Crystal; Space group; System; Theory; Mean distance to the nearest neighbour [Å]; Distance between the film's outermost nuclei [Å]; Shortest distance between two atoms [Å]
Pd2GeSi; Pmn21; (100) surface plane, 5.2 Å slab; GGA-PBEsol; 2.412; 3.373; 2.371